First-principles data

Q: What does G0W0@ωB97X-D3(BJ)//ωB97X-D3(BJ) give for gaseous Ru(C6H6)(chd) (name: (benzene)(1,3-cyclohexadiene)ruthenium) (remark: not checked against measurements)?
A: The binding energy of occupied level 7 counted down from the HOMO, degenerate levels counted once is 10.6 eV, the binding energy of occupied level 8 counted down from the HOMO, degenerate levels counted once is 11.3 eV, the binding energy of occupied level 9 counted down from the HOMO, degenerate levels counted once is 12.0 eV, the binding energy of occupied level 10 counted down from the HOMO, degenerate levels counted once is 12.7 eV, the binding energy of occupied level 11 counted down from the HOMO, degenerate levels counted once is 13.1 eV and the binding energy of occupied level 12 counted down from the HOMO, degenerate levels counted once is 13.2 eV.